Computed values

H in place of one Si atom 0.5 Å below the Si-terminated tetragonal WSi2(112) surface, H sits at the side of the vacancy, whose formation is included by RPBE on rescaled rev-vdW-DF2 geometries (remark: the same calculation in rev-vdW-DF2 missed its lab check on pure metals; a whole plane shifted sideways, so it may depend on the slab's size) -> substitution energy (H taken from gaseous ½ H2, Si returned to solid Si) 0.77 eV, energy of segregation from the corresponding site 4.4 Å deep to this site (negative if favorable) -1.49 eV
Ni in place of one Mo atom 0.7 Å below the stepped Mo(321) surface by r2SCAN+rVV10 on rescaled rev-vdW-DF2 geometries (remark: the same calculation in rev-vdW-DF2 missed its lab check on pure metals) -> E_f(Ni_Mo) referenced to solid Mo and FM bulk Ni 0.17 eV, energy of segregation from the corresponding site 4.0 Å deep to this site (negative if favorable) -0.83 eV
substitutional N at the Ru site 4.2 Å below the Al/Ru-terminated RuAl(110) surface, nitrogen relaxes away from the ideal site by rev-vdW-DF2 (remark: this method missed its lab check on pure metals) -> substitution energy E_sub with NH3 gas minus 3/2 H2 as the N reservoir and solid Ru as the Ru reservoir 2.60 eV
As in place of one Si atom 4.5 Å below the Si-terminated hexagonal MoSi2(10-11) surface by r2SCAN+rVV10 on rescaled rev-vdW-DF2 geometries (remark: the same calculation in rev-vdW-DF2 missed its lab check on pure metals) -> substitution energy E_sub with AsH3 gas minus 3/2 H2 as the As reservoir and solid Si as the Si reservoir 0.29 eV
Al substituting for one Ni atom 3.4 Å beneath the (100) surface of ferromagnetic Ni by BEEF-vdW on rescaled rev-vdW-DF2 geometries (remark: the same calculation in rev-vdW-DF2 missed its lab check on pure metals) -> energy to replace one nickel atom with aluminum, using solid aluminum and ferromagnetic solid nickel as reservoirs -1.53 eV, energy of segregation from the corresponding site 5.2 Å deep to this site (negative if favorable) 0.04 eV
substitutional Ta atom in the top layer of Rh(100) by r2SCAN+rVV10 on rescaled rev-vdW-DF2 geometries (remark: the same calculation in rev-vdW-DF2 missed its lab check on pure metals) -> substitution energy of Ta for Rh relative to bulk Ta and bulk Rh -1.53 eV, energy of segregation from the corresponding site 3.7 Å deep to this site (negative if favorable) 0.42 eV
Al_Nb in a-NbN, averaged over sites by PBEsol on r2SCAN geometries (remark: not checked against measurements; a learned potential made the glass) -> formation energy of the substitutional atom, bulk Al and Nb references 1.06 eV
Pt_Si in TaSi2(10-12) (Si termination, depth 4.2 Å) by r2SCAN+rVV10 on rescaled rev-vdW-DF2 geometries (remark: the same calculation in rev-vdW-DF2 missed its lab check on pure metals) -> substitution energy of Pt for Si relative to bulk Pt and bulk Si 1.03 eV
one boron atom incorporated on the aluminum sublattice of Al3Sc at 4.9 Å below the Al/Sc-terminated (111) face by RPBE on rescaled rev-vdW-DF2 geometries (remark: the same calculation in rev-vdW-DF2 missed its lab check on pure metals) -> substitution energy E_sub with BH3 gas minus 3/2 H2 as the B reservoir and solid Al as the Al reservoir 1.26 eV
Ag_Al point defect in the uppermost plane of the Al-terminated (110) facet of γ-TiAl, indexed on the four-atom unit cell by RPBE on rescaled rev-vdW-DF2 geometries (remark: the same calculation in rev-vdW-DF2 missed its lab check on pure metals) -> substitution energy of Ag for Al relative to bulk Ag and bulk Al 0.28 eV, energy of segregation from the corresponding site 5.5 Å deep to this site (negative if favorable) -0.68 eV
substitutional N at the Si site 2.5 Å below the Ni/Si-terminated NiSi(111) surface, b < a < c setting by BEEF-vdW on rescaled rev-vdW-DF2 geometries (remark: the same calculation in rev-vdW-DF2 missed its lab check on pure metals; metastable, as the impurity lies lower away from the site) -> substitution energy E_sub with NH3 gas minus 3/2 H2 as the N reservoir and solid Si as the Si reservoir 3.71 eV, energy of segregation from the corresponding site 4.9 Å deep to this site (negative if favorable) -0.07 eV
P in place of one N atom 2.4 Å below the N-terminated ε-TaN(10-11) surface by RPBE on rescaled rev-vdW-DF2 geometries (remark: the same calculation in rev-vdW-DF2 missed its lab check on pure metals) -> substitution energy (P taken from gaseous PH3 minus 3/2 H2, N returned to gaseous NH3 minus 3/2 H2) 2.68 eV, energy of segregation from the corresponding site 4.8 Å deep to this site (negative if favorable) -0.14 eV
substitutional Ti at the Rh site 4.3 Å below the Al/Rh-terminated RhAl(110) surface by rev-vdW-DF2 (remark: this method missed its lab check on pure metals) -> substitution energy of Ti for Rh relative to bulk Ti and bulk Rh 2.37 eV
NbSi2(10-12) slab with one Ti atom substituted at the Nb site 1.2 Å below its Si-terminated surface by RPBE on rescaled rev-vdW-DF2 geometries (remark: the same calculation in rev-vdW-DF2 missed its lab check on pure metals) -> substitution energy of Ti for Nb relative to bulk Ti and bulk Nb -0.05 eV, energy of segregation from the corresponding site 4.1 Å deep to this site (negative if favorable) -0.17 eV
O_Si in ZrSi2(021) (Si termination, depth 5.3 Å), axes c < a < b, O relaxes off the site by rev-vdW-DF2 (remark: this method missed its lab check on pure metals) -> formation energy of substitutional O on the Si site relative to H2O(g) − H2(g) and Si(s) 1.89 eV
Mo substituting for one Ir atom 4.6 Å beneath the stepped Ir(211) surface by r2SCAN+rVV10 on rescaled rev-vdW-DF2 geometries (remark: the same calculation in rev-vdW-DF2 missed its lab check on pure metals) -> substitution energy of Mo for Ir relative to bulk Mo and bulk Ir -1.14 eV
Ga_Si in CoSi2(111) (Si termination, depth 4.5 Å) by RPBE on rescaled rev-vdW-DF2 geometries (remark: the same calculation in rev-vdW-DF2 missed its lab check on pure metals; the thin clean slab is slightly more stable with its upper planes slid) -> substitution energy E_sub with GaH3 gas minus 3/2 H2 as the Ga reservoir and solid Si as the Si reservoir -0.48 eV, energy of segregation from the corresponding site 6.1 Å deep to this site (negative if favorable) 0.00 eV
Sn in place of one Co atom 0.1 Å below the Co/Si-terminated CoSi(100) surface, Sn relaxes off the site by rev-vdW-DF2 (remark: this method missed its lab check on pure metals; the clean slab may be magnetic; metastable, as the impurity lies lower away from the site) -> substitution energy (Sn taken from solid α-Sn, Co returned to ferromagnetic solid Co) 0.23 eV
PtSi(011) slab with one W atom substituted at the Pt site 4.0 Å below its Si-terminated surface, b < a < c setting by RPBE on rescaled rev-vdW-DF2 geometries (remark: the same calculation in rev-vdW-DF2 missed its lab check on pure metals) -> substitution energy of W for Pt relative to bulk W and bulk Pt 1.50 eV
germanium incorporated at one Si lattice site 4.4 Å beneath the Si-terminated (111) surface of TiSi2 (C54), unit cell with a < b < c by BEEF-vdW on rescaled rev-vdW-DF2 geometries (remark: the same calculation in rev-vdW-DF2 missed its lab check on pure metals; the clean surface is partly reconstructed) -> substitution energy of Ge for Si relative to bulk Ge and bulk Si 0.40 eV
Be_W in a-WN, averaged over sites by RPBE on r2SCAN geometries (remark: not checked against measurements; a learned potential made the glass) -> formation energy of the substitutional atom, bulk Be and W references -0.53 eV
Al_Zr in a-Ru50Zr50, averaged over sites by RPBE on r2SCAN geometries (remark: not checked against measurements; a learned potential made the glass; only 1 site gave a value) -> formation energy of the substitutional atom, bulk Al and Zr references 0.35 eV
Sn in place of one W atom 4.6 Å below the W(100) surface by rev-vdW-DF2 (remark: this method missed its lab check on pure metals) -> E_f(Sn_W) with μ_Sn from solid α-Sn and μ_W from solid W 2.14 eV
Ag in place of one Ru atom in the top plane of the Ru(10-10) surface by r2SCAN+rVV10 on rescaled rev-vdW-DF2 geometries (remark: the same calculation in rev-vdW-DF2 missed its lab check on pure metals) -> substitution energy of Ag for Ru relative to bulk Ag and bulk Ru 0.07 eV, energy of segregation from the corresponding site 4.6 Å deep to this site (negative if favorable) -1.73 eV
P in place of one Pd atom 2.3 Å below the Pd(111) surface, P relaxes off the site by rev-vdW-DF2 (remark: this method missed its lab check on pure metals) -> substitution energy E_sub with PH3 gas minus 3/2 H2 as the P reservoir and solid Pd as the Pd reservoir -1.51 eV, energy of segregation from the corresponding site 4.5 Å deep to this site (negative if favorable) -0.23 eV
substitutional Ni at the Ir site 0.3 Å below the Al/Ir-terminated IrAl(110) surface by r2SCAN+rVV10 on rescaled rev-vdW-DF2 geometries (remark: the same calculation in rev-vdW-DF2 missed its lab check on pure metals) -> E_f(Ni_Ir) referenced to solid Ir and FM bulk Ni 0.61 eV, energy of segregation from the corresponding site 4.4 Å deep to this site (negative if favorable) -0.36 eV
Ag on Ru's site in amorphous Ru37Ta37N26, mean over sites by PBEsol on r2SCAN geometries (remark: not checked against measurements; a learned potential made the glass; only 2 sites gave a value) -> formation energy of the substitutional atom, bulk Ag and Ru references 1.16 eV
Rh_Ni in a-Ni55W45, averaged over sites by r²SCAN (remark: not checked against measurements; a learned potential made the glass) -> formation energy of the substitutional atom, bulk Rh and Ni references -0.08 eV
Ga in place of one Co atom 4.0 Å below the ferromagnetic Co(0001) surface by rev-vdW-DF2 (remark: this method missed its lab check on pure metals) -> substitution energy of Ga for Co (Ga referenced to gas-phase GaH3 minus 3/2 H2, Co to ferromagnetic bulk Co) -1.85 eV
Ru_Cu defect 3.5 Å beneath the Al-terminated (001) surface of θ-CuAl2 by BEEF-vdW on rescaled rev-vdW-DF2 geometries (remark: the same calculation in rev-vdW-DF2 missed its lab check on pure metals) -> substitution energy of Ru for Cu relative to bulk Ru and bulk Cu -1.04 eV
substitutional Cu impurity at a lattice site 4.7 Å beneath the (111) surface of Al by RPBE on rescaled rev-vdW-DF2 geometries (remark: the same calculation in rev-vdW-DF2 missed its lab check on pure metals) -> substitution energy of Cu for Al relative to bulk Cu and bulk Al -0.11 eV
substitutional Zn atom in the top layer of Cu(110) by RPBE on rescaled rev-vdW-DF2 geometries (remark: the same calculation in rev-vdW-DF2 missed its lab check on pure metals) -> substitution energy of Zn for Cu relative to bulk Zn and bulk Cu -0.48 eV, energy of segregation from the corresponding site 3.7 Å deep to this site (negative if favorable) -0.28 eV